trigonal Se (space group P3221) | LDA (remark: doubtful: it relaxed to a cell whose proportions differ from the given one's by over 8%) | bulk modulus B 39 GPa; vs expt.: bulk modulus = 9.1 GPa (hexagonal, 298 K)